Computed values

Formula & Symmetry & Case & Method & Remark & Result & observed \\
\hline
Cu3H2 & R-3c & - & PBEsol with the coupling to phonons & - & Sommerfeld constant γ 3.53 mJ/(mol K²) & - \\
Ru16Ge7Si9 & R3 & temperature: 600, bands: hse06, doping: 19 & Boltzmann transport at a constant relaxation time (r2SCAN's bands fitted to HSE06's, with spin-orbit coupling) & - & n-type Seebeck coefficient S (10¹⁹ cm⁻³, 600 K, CRTA) -409 uV/K; transport effective mass at an electron density of 10¹⁹ cm⁻³ and 600 K 2.71 m₀; electron Fermi-surface complexity factor (carrier density 10¹⁹ cm⁻³, T = 600 K) 3.6; maximum n-type power factor at 600 K (τ = 10 fs) 53.6 μW/(cm K²); (S²σ)_max for electron doping along the highest-PF axis (CRTA, τ = 10 fs, T = 600 K) 55.2 μW/(cm K²); peak σS² along the most favorable axis relative to σS² along the least favorable axis at equal n-type doping (600 K) 1.0 & - \\
ScGaS3 (scandium gallium sulfide) & P61 & (10-10) face & r2SCAN meta-GGA & - & surface energy γ 0.47 J m⁻² & - \\
hexagonal barium aluminum oxide & P63 & wavelength: 160, thickness: 2000, diameter: 50, bias: 3, gap: HSE06, bands: semilocal & AMSET (on r2SCAN's bands) & without piezoelectric scattering & electron mobility in the photodiode 15.6 cm2/V·s; mobility μ_p of holes in the photodiode material 0.4 cm2/V·s & - \\
polonium(IV) oxide & Pa-3 & - & r2SCAN meta-GGA & - & formation enthalpy -1.01 eV atom⁻¹ & PoO2 (cubic, Fm-3m): formation enthalpy = -252 kJ/mol (298.15 K) \\
Pt2VO6 (platinum vanadium oxide) & P42/mnm & - & r2SCAN+U & - & incompressibility 265 GPa & - \\
K2GeH2 & P-1 & - & r2SCAN meta-GGA & - & shear modulus μ 3 GPa; elastic modulus 8 GPa & - \\
Pt3Si2 (platinum silicide) & R-3c & - & r2SCAN meta-GGA & - & formation enthalpy -0.49 eV atom⁻¹ & - \\
GeSi3C4 & I-42m & temperature: 300 & r2SCAN meta-GGA & - & lattice thermal conductivity along the most conductive direction at 300 K (BTE, r2SCAN) 183.63 W/(m·K); r2SCAN-BTE orientationally averaged lattice thermal conductivity at 300 K in the isotopically pure limit 225.96 W/(m·K); Γ_4ph/Γ_total of heat-carrying phonons at 300 K (r2SCAN, BTE) 1.0 %; mean free path above which phonons carry half of the heat at 300 K (Boltzmann transport, r²SCAN) 679.8 nm; κ_L along a at 300 K (BTE, r2SCAN) 183.63 W/(m·K); phonon thermal conductivity along b at 300 K from r²SCAN Boltzmann transport calculations 183.63 W/(m·K) & - \\
BaAgP3 (barium silver phosphide) & P212121 & - & HSE06 hybrid DFT & - & calculated energy gap 1.50 eV & - \\
KY2CuO4 (potassium yttrium copper oxide) & P-3m1 & - & r2SCAN meta-GGA & - & incompressibility 100 GPa & - \\
Al2Ti2SnGeSiO13 & P3 & - & r2SCAN meta-GGA & - & mass density 4.19 g cm⁻³; cohesive energy E_c 6.05 eV atom⁻¹ & - \\